DFT results

Calculations on near-interface N_O in an a-Al2O3/a-InGa3Zn2O8 stack (1.8 Å into the amorphous Al2O3 from interface 1, at a site bonded to 2 Al + 1 Ga, Fermi level at the VBM of amorphous InGa3Zn2O8, against N2 molecules and O2 molecules) with r2SCAN meta-GGA (remark: one site in one model; includes a wider rearrangement of the stack; not checked against measurements) yield a formation energy, charge state +2 of 3.00 eV.
With r2SCAN-D4//ωB97X-D3(BJ), we obtain for the gas-phase protonolysis VOCl3 + (CH3)2NNH2 → VO(CH3N(CH3)NH)Cl2 + HCl (remark: the same calculation in ωB97M-V missed its lab check on activation energies) an activation enthalpy ΔH‡ at 298 K for the singlet pathway from isolated reactants of -20.7 kJ mol⁻¹.
Calculations on germanium in place of an ruthenium atom in amorphous Ru37Ta37N26 (mean over sites) with r2SCAN meta-GGA (remark: a learned potential made the glass) yield an electrons lost by Ge according to Bader charge analysis of -0.34 e, an atomic volume of Ge from Bader analysis of 15.7 Å3, a Ge magnetic moment of 0 Bohr magnetons and a first-neighbour distance of the Ge atom of 2.50 angstrom.
Calculations on a surface Si atom (bonded to 3 Ge, and to N of the adsorbate; 0.4 Å below the adsorbate-free surface's top heavy atom) beside intact adsorbed HfCp(NMe2)3 on pristine Si0.5Ge0.5(100) with buckled dimers in a p(2×2) arrangement (coverage 0.82 per nm²) with r2SCAN ΔSCF on r2SCAN+rVV10 geometries (remark: its lab check passed, but had no case like this; one random arrangement of the alloy; partly dissociated, with a bond stretched by over 18%; at best metastable, as a reacted form is lower) yield a Si 2p3/2 core-level binding energy (CLBE, from the surface's pre-adsorption vacuum level, aligned to one measured peak) of 104.60 eV, a Si 2p3/2 BE shift from the substrate signal of 0.39 eV, an initial-state term of ΔE_B(Si 2p3/2) relative to the substrate line of 0.31 eV and a final-state contribution to the Si 2p3/2 core-level shift relative to the substrate peak of 0.08 eV.
With HISS, we obtain for interstitial O atom in the vicinity of the a-HfO2/a-InGaZn4O7 interface (0.3 Å into the amorphous HfO2 from interface 2, bonded to 1 O at charge +2, bonded to 1 Hf + 1 In + 1 Zn at charge -2) (remark: one site in one model; a metastable level in HSE06; includes a wider rearrangement of the stack; not converged with the cell's size; the same calculation in HSE06 missed its lab check) an E(-1/-2) − E_V, with E_V of amorphous InGaZn4O7 of 2.18 eV.
With DD-RSH-CAM, we obtain for Rh replacing Zn in cubic ordered Mg0.25Zn0.75Se in P-43m (an ordered alloy) (remark: less sure for a partly filled d or f shell; a charge may not be stable) a double donor level (2+/+) above E_v of 0.03 eV and a double donor level (2+/+) below E_c of 3.34 eV.
With HSE06 on r2SCAN geometries, we obtain for an O atom (bonded to 3 Ga; 1.92 Å from the defect) at interstitial H (charge -1; as a hydroxyl; nearest metals Ga at 2.5 Å, Ga at 2.5 Å, Ga at 2.5 Å, Zn at 2.6 Å and Ga at 3.2 Å) in amorphous gallium-zinc oxide (5:1 Ga:Zn) (remark: such values missed their lab check; a learned potential made the glass; metals trap two of the electrons) a ¹⁷O NMR quadrupolar coupling parameter C_Q of 3.80 MHz.
Calculations on a single oxygen vacancy with an added NH unit near the amorphous HfO2/amorphous SiO2 heterointerface (5.5 Å into the amorphous SiO2 from interface 1) with HISS (remark: one site in one model; the same calculation in HSE06 missed its lab check) yield an E(+2/+1) − E_V, with E_V of amorphous HfO2 of 0.63 eV and an E(+1/0) − E_V, with E_V of amorphous HfO2 of 1.27 eV.
With r2SCAN meta-GGA, we obtain for an O atom (neighbours Zn at 1.97 Å (which has 5 O), In at 2.12 Å (5 O), In at 2.14 Å (5 O), Zn at 2.27 Å (5 O)) in non-crystalline In–Ga–Zn oxide with [In]:[Ga]:[Zn] = 5:1:3 (defect-free, quenched sample 6) (remark: not checked against measurements; a learned potential made the glass) an O 1s binding energy shift without final-state effects, relative to the O average in the defect-free film of -0.09 eV.
Calculations on the aqueous oxidation of the Ge-H bond of Ge(GeH3)F2-H (a cluster model of germanium) by peracetic acid (3 further explicit waters, etchant at 1 mol/L, multistep oxidation) with ωB97M-V/C-PCM//B3LYP-D4 (remark: this method missed its lab check; in ωB97M-V/SMD it lies below a neighboring minimum, so is no barrier from that side) yield a G_rel of the Ge–O bond-forming, H-transfer transition state TS1 (25 °C, zero at separated reactants) of 35.1 kJ mol⁻¹.
With RPBE on rescaled r2SCAN geometries, we obtain for the bound vacancy–chlorine pair in cubic gold in Fm-3m (Cl next to 12 Au) (remark: not checked against measurements; the small cell strains the interstitial, raising its energy) an interstitial Cl–vacancy binding energy without zero-point correction (positive = attractive) of 2.07 eV and a vacancy trap binding energy for the chlorine interstitial (attraction positive, r2SCAN ZPVE included) of 2.09 eV.
Calculations on a defect pair of interstitial Cu and S replacing O in low quartz (silicon dioxide) (charge 0, spin 1/2, about C1 symmetry, nucleus: O with 2 Si at 1.62 to 1.63 Å, 4.48 Å from the atom with the most spin) with PBEsol on HSE06 geometries (remark: this charge is never the stable one) yield an a_iso(¹⁷O) of -6.86 MHz, a ¹⁷O anisotropic hfi parameter (A∥ − a)/2 of -2.42 MHz, a ¹⁷O quadrupole coupling constant of -4.69 MHz and a ∫(ρ↑ − ρ↓) dV over the atom's Voronoi cell of 0.017 electrons.
Calculations on a C atom (bonded to O and 2 Co, and to N of the surface) of intact adsorbed dicobalt hexacarbonyl tert-butylacetylene on bare (0001)-oriented β-Si3N4 surface (coverage 0.67 per nm²) with r2SCAN ΔSCF on r2SCAN+rVV10 geometries (remark: not checked against measurements; the surface is metastable, as it has a lower form; partly dissociated, with a bond stretched by over 18%; at best metastable, as a reacted form is lower; a bond of the surface opens; less sure, as electrons probably drifted into a level that the hole pulls down) yield a core-level C 1s binding-energy shift (relative to C bonded to O and Co in gaseous CCTBA, a mean over 6 such atoms) of -1.26 eV and a final-state (screening) part of the C 1s shift (relative to C bonded to O and Co in gaseous CCTBA, a mean over 6 such atoms) of -2.37 eV.
Calculations on a tetragonal-phase (P4mm) PbTiO3 (001) capacitor with a SrO-ended SrRuO3(001) lower electrode and an Ir(001) upper electrode, shorted (17 cation planes thick, ending in TiO2, cubic perovskite SrRuO3 and fcc Ir strained to fit the film, abrupt single-domain model, polarized away from the top interface) with r2SCAN+rVV10 (remark: not checked against measurements; carriers spilled into the film in r2SCAN+rVV10, so barriers and fields reflect a pinned band edge, not the interface) yield a film-center-to-bulk ratio of out-of-plane polarization of 86 %.
With PBEsol on HSE06 geometries, we obtain for a defect pair of Ti replacing Al and Mg replacing Al in aluminium nitride (charge -1, spin 1/2, about Cs symmetry, nucleus: Ti with 4 N at 1.90 to 2.09 Å, part of the defect and with the most spin) a ∫(ρ↑ − ρ↓) dV over the atom's Voronoi cell of 0.789 electrons.
With r2SCAN with HSE06 band edges, we obtain for Ti replacing Ta in B-tantalum(V) oxide (remark: less sure for a partly filled d or f shell; the host's gap is unsure; this method missed its lab check) a transition level (+/−) above E_v of 0.95 eV and a transition level (+/−) below E_c of 3.79 eV.
Calculations on the reaction Ir(hfac)(CO)2* → Ir(CO)2* + hfac* on Ir(111) precovered with 1.2 hfac per nm² (1.61 nm² cell, hfac: hexafluoroacetylacetonate) with optB88-vdW//rev-vdW-DF2 (remark: the same calculation in rev-vdW-DF2 missed its lab check on clean surfaces' barriers; the barrier may be too high, as the path starts above the reactants' lowest state; DFT didn't follow the whole path) yield an activation energy from the adsorbed reactant of 1.43 eV and an energy of the activated complex relative to the reactant in the gas phase of -1.61 eV.
Calculations on a rearranged form of fluorinated hexagonal La2O3(0001), with F, after adsorbing 5.0 HF per nm² (1.20 nm² cell) with r2SCAN+rVV10 (remark: a rebuilt layer, which a real surface needn't reach; from a provisional projection) yield a mean ICOHP per H–O bond, added H with 1 O neighbours of -9.36 eV and an average covalent bond order ICOBI between H and O for newly added H bonded to 1 O of 0.82.
With r2SCAN meta-GGA, we obtain for cubic boron monoarsenide in F-43m (in uniaxial strain normal to (100), lateral lattice held) a length of the most stretched B–As bond at 15% tensile strain of 2.181 angstrom, a length of the most stretched B–As bond at 18% tensile strain of 2.204 angstrom, a length of the most stretched B–As bond at 21% tensile strain of 2.227 angstrom, a length of the most stretched B–As bond at 24% tensile strain of 2.250 angstrom, a length of the most stretched B–As bond at 27% tensile strain of 2.274 angstrom and a length of the most stretched B–As bond at 30% tensile strain of 2.298 angstrom.
Calculations on a surface Ni atom (bonded to 4 Si, and to C and Zn of the adsorbate; 0.3 Å above the adsorbate-free surface's top heavy atom) beside intact adsorbed ZnEt2 on bare NiSi(010), in the setting Pnma, whose b is the shortest axis (coverage 0.44 per nm²) with r2SCAN ΔSCF on r2SCAN+rVV10 geometries (remark: its lab check passed, but had no case like this; the thin slab distorts; the surface is metastable, as it has a lower form; its calibration, in a metal, may not carry over; at best metastable, as a reacted form is lower) yield a Ni 2p3/2 core-level binding energy (CLBE, Fermi-level reference, aligned to one measured peak) of 853.08 eV.
Calculations on migration of the O atom deeper into TaSi2 at its Si-terminated (10-12) surface (the most weakly bound atom of an adsorbed layer of 9.8 O atoms/nm² (10 per cell), with the others left on the surface, from its most stable site up to 2.15 Å deep to that 2.15 to 4.3 Å deep) with r2SCAN+rVV10 + harmonic transition-state theory on rescaled rev-vdW-DF2 geometries and vibrations (remark: not checked against measurements; the saddle leads to a state with a displaced host atom) yield a log₁₀[k(200 °C)/s⁻¹] of -31.6, a log₁₀[k(300 °C)/s⁻¹] of -23.8 and a log₁₀[k(400 °C)/s⁻¹] of -18.4.
With r2SCAN+rVV10, we obtain for the reaction Si-O + HCl → Si-Cl + H-O of one molecule with one Si-O bond in amorphous Si44O66 cell representing SiOₓ at x = 1.5 (at one 1.63 Å bond picked as typical, with the attacked Si bonded to 3 O and 1 Si, and the leaving O to 2 Si at an angle of 146° to the bond, at the transition state) (remark: the glass is a bond-switching model; the attacked bond doesn't fully break) a Si–O distance for the scissile bond (attacked to departing atom) of 1.87 angstrom, a distance from the molecule-derived Cl to the attacked Si site of 2.54 angstrom, an interatomic distance between the reacting molecule's Cl and the migrating H of 2.60 angstrom and a distance between the leaving O and the transferred H of 0.98 angstrom.
With HSE06 hybrid DFT, we obtain for Ba replacing Zn in cubic ordered Mg0.125Zn0.875Se in F-43m (an ordered alloy, on the 4b site with 4 Se neighbours at a mean 2.47 Å) (remark: this charge state isn't settled) a nearest-neighbour distance d_NN of Ba (neighbour: Se), charge +1 of 2.95 angstrom, a barium displacement from the lattice site in the +1 charge state of 0.82 angstrom, a nearest-neighbour distance d_NN of Ba (neighbour: Se), charge 0 of 2.95 angstrom and a barium displacement from the lattice site in the 0 charge state of 0.71 angstrom.
Calculations on orthorhombic Pt3Ge2 in Cmcm with DFT (PBEsol) (remark: not checked against measurements; the lattice has imaginary phonons at 295 K in one or more functionals) yield a G/A (ballistic) across (111) of 0.687 ×10¹⁵ S/m² and a mean ballistic G/A, averaged over all planes of 0.578 ×10¹⁵ S/m².
Calculations on an O atom (bonded to 1 Ga and 3 Zn; 2.57 Å from the defect) at an O vacancy (charge 0; the missing O was bonded to 1 In, 1 Ga and 2 Zn; nearest metals Zn at 1.6 Å, Zn at 1.7 Å, In at 2.2 Å, Ga at 2.4 Å and Zn at 2.8 Å) in non-crystalline In–Ga–Zn oxide with [In]:[Ga]:[Zn] = 1:3:6 with HSE06 on r2SCAN geometries (remark: such values missed their lab check; a learned potential made the glass; the sign means little, as η is near 1) yield a ¹⁷O NMR quadrupolar coupling parameter C_Q of -2.46 MHz.
With HSE06 ΔSCF on r2SCAN+rVV10 geometries, we obtain for an O atom (bonded to H and C) of intact adsorbed HCOOH on bare InP(110) surface (coverage 0.68 per nm²) (remark: not checked against measurements; less sure, as electrons probably drifted into a level that the hole pulls down) a ΔBE(O 1s) vs. O bonded to H and C in HCOOH(g) of -1.89 eV.
Calculations on the first transition state in the aqueous cleavage of the Si-H bond of SiF3-H by HF with H3O⁺ (3 further explicit waters, etchant at 1 mol/L, its parts already together, associative path; at this point: Si-F forms, Si-O forms and H transfer) with ωB97M-V/SMD//B3LYP-D4 yield a Si(central)–H(leaving) Wiberg index of 0.82, an IAO charge on the central Si atom of 1.77 e and an intrinsic atomic orbital (IAO) charge of the departing hydrogen of -0.24 e.
Calculations on O on As's site next to a vacancy of As in zinc-blende GaAs in F-43m (net spin 0 μB at charge 0 and 1 μB at charge -1) with r2SCAN + one-dimensional multiphonon theory with HSE06 coupling (remark: one charge is never the lowest (negative U); the same atoms are lower as another defect; such values missed their lab check badly, and real capture can be far faster) yield an electron trapping cross-section at room temperature, direct multiphonon mechanism, trap charge 0 before capture of 9.7e-17 cm².
With optB88-vdW on rev-vdW-DF2 geometries, we obtain for an ordered monolayer of the amine C4H11N (R-NH2 → RNH2*, R = butyl) on theta-TaN(0001) terminated by Ta (5.38 molecules per nm², 2 per cell) (remark: not checked against measurements; the uncoated surface has a lower, rebuilt form) an energy change per molecule on reaction of the gas with the uncoated surface (negative if energy is released) of -1.41 eV.
With LAK on r2SCAN geometries, we obtain for N-doped InAs (F-43m, 6.25% of As sites substituted, 1.1×10²¹ cm⁻³) (periodic array of neutral dopants, at the undoped r2SCAN+rVV10 lattice, no spin-orbit coupling) (remark: not checked against measurements) a shift with doping of the lowest-lying state of the split conduction band minimum (CBM) of -0.558 eV, a fraction of conduction-band-edge spectral weight in the lowest of the split levels of 81 %, an E(2nd-lowest split CBM level, doped) − E_CBM(undoped) of 1.543 eV and a spectral weight (split conduction band edge, 2nd-lowest level) of 11 %.
Calculations on the reaction 1/2 [RhCl(CO)2]2(g) + 1/12 B2H6(g) → Rh(s) + 1/6 BCl3(g) + 2 CO(g) + 1/2 HCl(g) with optB88-vdW//rev-vdW-DF2 (remark: this method missed its lab check, putting depositions too far uphill) yield a reaction energy (electronic) of 1.45 eV, a ΔG_rxn (200 °C, each gas at 1 bar) of -0.07 eV, a ΔG_rxn (300 °C, each gas at 1 bar) of -0.36 eV and a ΔG_rxn (400 °C, each gas at 1 bar) of -0.64 eV.
Calculations on V_N near the Si3N4/Si(111) interface (5.4 Å into the amorphous Si3N4 from interface 1, at a site bonded to 3 Si, Fermi level at the VBM of Si, against N2 molecules) with r2SCAN meta-GGA (remark: one site in one model; not checked against measurements) yield a formation energy, charge state +1 of 3.12 eV and a formation energy, charge state 0 of 4.13 eV.